Computed values

| Formula | Space group | System | Theory | Remark | Result |
|---|---|---|---|---|---|
| the gas-phase dissociative ionization e⁻ + MgCl(NiPr2) → MgCl + NiPr2⁺ (rearranged) + 2 e⁻ | - | - | PBE0-D3(BJ)//ωB97X-D3(BJ) | not checked against measurements | thermochemical threshold energy at 0 K 7.53 eV |
| RuH2(PF3)4 adsorbed on the Al-terminated (100) face of RuAl after preadsorption of 4.3 C2H5 species per nm² | - | cell cross-section 1.61 nm^2 | rev-vdW-DF2 | this method missed its lab check on clean surfaces; an adsorbed state may be short-lived; only a state on top of the layer, and a chemisorbed one may have been missed | adsorption energy (negative if bound) -0.50 eV |
| polar orthorhombic HfO2 | Pca21 | defect pair of the O self-interstitial and a Si substitutional on Hf, charge -1, spin 1/2, about C1 symmetry, nucleus: Hf with 7 O at 2.03 to 2.21 Å, 3.42 Å from the atom with the most spin | r²SCAN on HSE06 geometries | this charge is never the stable one; the electron may be partly the host's own; the isotropic part lacks core polarization | isotropic ¹⁷⁷Hf hyperfine coupling a -10.2 MHz; axial ¹⁷⁷Hf hyperfine coupling b (A∥ = a + 2b) 1.29 MHz |
| gas-phase conversion of TaI5 to Ta(CH3S)I4 via protonolysis by CH3SH with release of HI | - | - | PBE0-D3(BJ)//ωB97X-D3(BJ) | the same calculation in ωB97M-V missed its lab check on activation energies; the saddle lies below the separated products | activation enthalpy at 298 K (from separated reactants, singlet path) 4.6 kJ/mol |
| hydroxylated α-Al2O3(0001) (15.3 bridging OH/nm²) | - | band of the Al-O stretch of OH bonded to two Al and Ru (one mode per cell) at the reacting site after the step Ru(chd)(CO)3 → Ru(chd)(CO)2* + CO (chd = 1,3-cyclohexadiene), supercell cross-section 1.4 nm² | DFT (PBEsol) | such values missed their lab check in r2SCAN+rVV10; the product may have lower forms; less sure, as it couples to atoms that were held | harmonic wavenumber 572 cm-1 |
| pristine Ir(100) | - | recoil ejection of Ir from the surface, outermost Ir atom (8 Ir–Ir bonds to the surface) given a recoil energy of 9.032 eV along the outward normal, 1.18 nm² cell, 0 K, single trajectory | r²SCAN molecular dynamics | - | greatest force pulling the Ir back 3.24 eV/Å; rise of the Ir at the greatest force 0.51 Å; angle of its flight from the normal (as the Ir comes clear) 0 degrees; kinetic energy of its lateral motion (as the Ir comes clear) 0.00 eV; kinetic energy of the slab (as the Ir comes clear) 0.30 eV; largest displacement in the slab (as the Ir comes clear) 0.13 Å |
| α-quartz SiO2(10-10) with 7.6 vicinal SiOH/nm² | - | band of the antisymmetric Si-O stretch of O bonded to two Si (one mode per cell) at the reacting site after the step O-H* + SiMe3(NMe2) → O-SiMe3* + HNMe2, supercell cross-section 1.3 nm² | r²SCAN+rVV10 | not checked against measurements; the product may have lower forms | infrared intensity (per cell, field normal to the surface) 190 km/mol |
| the reactant complex of the gas-phase protolysis Rh(CH2CHCH2)3 + CH3C(O)OH → Rh(CH2CHCH2)2(CH3C(O)O) + CH3CHCH2 | - | singlet | ωB97M-V//ωB97X-D3(BJ) | not checked against measurements | enthalpy at 298 K relative to the separated reactants -30.7 kJ/mol |
| H diffusion along the coincidence interface of Mo(110) with Si-terminated 3C-SiC(111) | - | coincidence-site match of 6:5 surface cells, θ = 19.5°, SiC strain 2.3%, 0.2% | DFT (r2SCAN) | this method missed its lab check; an idealized interface | energy of the substitutional H above the most stable state of H there 0.89 eV; energy of the interstitial H above the most stable state of H there 0.00 eV |
| CHCCHCC* → CHCC* + CHC* on the Al/Ir-terminated IrAl(110) surface with 15.6 preadsorbed Al atoms/nm² | - | cell cross-section 1.02 nm^2 | rev-vdW-DF2 | not checked against measurements; the surface itself rearranges; the products may have a lower form, or attract | reaction energy (each species adsorbed separately) 1.06 eV |
| the gas-phase reaction IrI3 → IrI2 + I | - | - | CCSD(T)//PBE0-D3(BJ) | not checked against measurements; a ground state's spin is unsure; spin-orbit coupling is treated only roughly; the program warned about an electronic state | bond dissociation enthalpy at 298 K 164.7 kJ/mol |
| O vacancy close to the interface between SiO2 and 4H-SiC(1-100) | - | z = 0.4 Å into a-SiO2 (z = 0 at interface 1), bonding neighbors: 2 Si | HISS | one site in one model; a metastable level in HSE06; the same calculation in HSE06 missed its lab check | transition level above valence band of 4H-SiC (+2/+1) 0.98 eV; transition level above valence band of 4H-SiC (+1/0) 0.42 eV |